DFT results

C13H11Cl2NO2S (P-1)
functional: r²SCAN+rVV10
elastic constant (C24): 1.3 GPa
elastic constant (C25): -0.5 GPa
elastic constant (C26): -0.5 GPa
elastic constant (C34): 2.3 GPa
elastic constant (C35): -3.1 GPa
elastic constant (C36): -0.3 GPa

LaPt3Al5 (Pnma)
functional: DFT (r2SCAN)
calculated band gap with spin-orbit coupling: 0.00 eV

C11H11ClN2O3 (P-1)
functional: r²SCAN+rVV10
energy of formation: -0.2 eV/atom

Ti5Mn4Cu (P4/mmm)
functional: DFT (r2SCAN)
energy of formation: -0.1 eV/atom